Simulation summary

- monoclinic Cu2SiS3 in Cc, (010) surface, ending in S over CuSiS: DFT-r2SCAN outer atoms move out from slab middle (S) 0.23 Å
- monoclinic Hg2As3Br in C2/c, Se atom occupying a Br lattice site (Se_Br), at the chemical potential limit most favorable to the defect: r²SCAN+rVV10 with HSE06 band edges formation energy with Fermi level in mid gap 0.72 eV
- rhombohedral PtS2 in R-3m, F atom occupying a S lattice site (F_S), at the chemical potential limit most favorable to the defect: r²SCAN+rVV10 with HSE06 band edges formation energy with Fermi level in mid gap 1.19 eV
- monoclinic Ac3Si2S8I in C2/c, F atom occupying a S lattice site (F_S), crystallographic site 8f, atomic coordinates (0.07, 0.15, 0.54): DFT-HSE06 transition level above valence band (+1/-1) 2.82 eV, transition level below conduction band (+1/-1) 1.18 eV
- argutite (GeO2), H-vacancy pair (H_i–v_Ge): DFT-r2SCAN (remark: the host may rearrange around v_Ge–H_i(+1); the host may rearrange around v_Ge–H_i(0); v_Ge–H_i can rearrange into a lower defect) transition level above valence band (+1/0) 0.11 eV
- orthorhombic Hg2BeTe3 in Cmc2_1, (110) facet, top layer Te, then Hg, from the bulk band edges: r²SCAN+rVV10 ionization potential 5.00 eV
- tetragonal AgCuGa2Se4 in I-4, missing Se atom (v_Se), at the chemical potential limit most favorable to the defect: r²SCAN with HSE06 band edges formation energy with Fermi level at valence band top (charge +2) 1.17 eV, formation energy with Fermi level at valence band top (charge +1) 2.20 eV, formation energy with Fermi level at valence band top (charge 0) 1.55 eV, formation energy with Fermi level at valence band top (charge -1) 2.75 eV, formation energy with Fermi level at valence band top (charge -2) 4.30 eV
- zircon-type ScVO4, F atom occupying an O lattice site (F_O): DFT-HSE06 (remark: further charges may be stable) transition level above valence band (+1/0) 3.02 eV, transition level below conduction band (+1/0) 1.22 eV